r²SCAN ΔSCF gives an In atom (neighbours O at 2.11, 2.12, 2.17, 2.19, 2.21 and 2.25 Å; nearest metal In at 3.05 Å; 3.69 Å from the defect) at an O vacancy (charge +2; the missing O was bonded to 2 In and 2 Ga; nearest metals In at 1.8 Å, Ga at 2.1 Å, In at 2.2 Å, Ga at 2.6 Å and Ga at 3.4 Å) in amorphous indium gallium oxide with an atomic In:Ga ratio of 2:1 (remark: not checked against measurements; a learned potential made the glass; includes a lasting rearrangement of the glass; without the cell's charged background, about 0.2 eV higher per unit of positive charge) a ΔE<sub>B</sub>(In 3d) with respect to the pristine-film In average of -0.62 eV.
LAK ΔSCF on r²SCAN geometries predicts that an In atom (with a share of the trapped electrons; neighbours O at 2.19, 2.20 and 2.21 Å; nearest metal Zn at 2.75 Å; 4.07 Å from the defect) at interstitial H (charge -1; as a hydroxyl; nearest metals Zn at 2.6 Å, In at 2.6 Å, Ga at 2.6 Å, Zn at 2.6 Å and Ga at 2.7 Å) in amorphous mixed oxide of indium, gallium and zinc in the atomic proportions 5:1:3 (remark: not checked against measurements; a learned potential made the glass; it may ionize in a larger cell; metals trap two of the electrons, and in HSE06 such forms are almost never as stable as charge +1; includes a lasting rearrangement of the glass; without the cell's charged background, about 0.2 eV higher per unit of positive charge) has a ΔE<sub>B</sub>(In 3d) with respect to the pristine-film In average of -0.39 eV.
HSE06 ΔSCF on r²SCAN geometries predicts that an In atom (with a share of the trapped electrons; neighbours O at 2.10, 2.13 and 2.24 Å; nearest metal In at 3.11 Å; 2.22 Å from the defect) at interstitial H (charge -1; as a hydroxyl; nearest metals In at 2.2 Å, Zn at 2.3 Å, Zn at 2.3 Å, Zn at 2.5 Å and Zn at 2.8 Å) in amorphous indium zinc oxide with an atomic In:Zn ratio of 1:1 (remark: not checked against measurements; a learned potential made the glass; it may ionize in a larger cell; metals trap two of the electrons, and in HSE06 such forms are almost never as stable as charge +1; without the cell's charged background, about 0.2 eV higher per unit of positive charge) has a ΔE<sub>B</sub>(In 3d) with respect to the pristine-film In average of -0.71 eV.
r²SCAN ΔSCF gives an In atom (with a share of the trapped electrons; neighbours O at 2.12, 2.18, 2.21 and 2.23 Å; nearest metal Ga at 2.61 Å; 1.56 Å from the defect) at an O vacancy with one H 4.2 Å away (charge -1; as H on metal; the missing O was bonded to 2 In and 2 Ga; the metals nearest to the vacant site are In at 1.6 Å, Zn at 1.8 Å, Ga at 1.9 Å, Ga at 3.1 Å and Ga at 3.6 Å) in amorphous mixed oxide of indium, gallium and zinc in the atomic proportions 2:3:1 (remark: not checked against measurements; a learned potential made the glass; it may ionize in a larger cell; metals trap two of the electrons, and in HSE06 such forms are almost never as stable as charge +1; without the cell's charged background, about 0.2 eV higher per unit of positive charge) a ΔE<sub>B</sub>(In 3d) with respect to the pristine-film In average of -0.59 eV.
HSE06 ΔSCF on r²SCAN geometries gives an In atom (neighbours O at 2.10, 2.12, 2.16, 2.16, 2.18 and 2.59 Å; nearest metal Zn at 2.90 Å; 2.96 Å from the defect) at interstitial H (charge +1; as a hydroxyl; nearest metals Ga at 2.4 Å, Zn at 2.4 Å, Zn at 2.7 Å, In at 3.0 Å and In at 3.2 Å) in amorphous In-Ga-Zn oxide (In:Ga:Zn = 3:1:1) (remark: not checked against measurements; a learned potential made the glass; without the cell's charged background, about 0.2 eV higher per unit of positive charge) a ΔE<sub>B</sub>(In 3d) with respect to the pristine-film In average of -0.19 eV.
HSE06 ΔSCF on r²SCAN geometries gives interstitial P in zinc-blende InP (F-43m) (charge +3, atom: In with 4 P at 2.54 to 2.83 Å, 5.2 Å from the defect) (remark: such values missed their lab check, which had only other elements; one k-point can split like atoms by about 0.3 eV; less sure, as charge may have moved towards the hole) an In 3d BE shift vs. pristine crystal of 0.78 eV.
HSE06 ΔSCF on r²SCAN geometries predicts that an In atom (neighbours O at 2.11, 2.12, 2.16, 2.19 and 2.20 Å; nearest metal Ga at 3.18 Å) in amorphous indium gallium oxide with an atomic In:Ga ratio of 1:5 (defect-free, melt-quenched sample 7) (remark: not checked against measurements; a learned potential made the glass) has a ΔE<sub>B</sub>(In 3d) with respect to the pristine-film In average of -0.10 eV.
r²SCAN ΔSCF gives an In atom (neighbours O at 2.06, 2.09, 2.09, 2.18, 2.40 and 2.53 Å; nearest metal Ga at 2.95 Å; 2.69 Å from the defect) at interstitial H (charge +1; as a hydroxyl; nearest metals Ga at 2.5 Å, In at 2.6 Å, Ga at 2.6 Å, In at 2.7 Å and In at 2.9 Å) in amorphous indium gallium oxide with an atomic In:Ga ratio of 1:2 (remark: not checked against measurements; a learned potential made the glass; without the cell's charged background, about 0.2 eV higher per unit of positive charge) a ΔE<sub>B</sub>(In 3d) with respect to the pristine-film In average of 0.55 eV.